Computed values

We ran RPBE at r2SCAN's lattice on Pt on Si's site next to interstitial O in diamond cubic Si [Fd-3m] (charge 0, Cs symmetry, local vibrational mode: the 2nd highest of 2, mostly of atoms other than the defect's O) and found that its harmonic vibrational frequency (64-site supercell, single k-point) is 569 cm⁻¹.
We ran rev-vdW-DF2 on the band of the bend of OH bonded to Si (mixed with the motion of the slab's own bonds; Si-O stretch of OH bonded to Si; 4 modes per cell) at the reacting site before the step O-H* + HfCp(NMe2)3 → O-Hf(C5H5)(NMe2)2* + HNMe2 on α-cristobalite SiO2(101) surface with 4.9 single silanol groups per nm² (1.6 nm² cell) (remark: such values missed their lab check in r2SCAN+rVV10) and found that its intensity-weighted harmonic frequency ΣI_iω_i/ΣI_i is 963 cm⁻¹.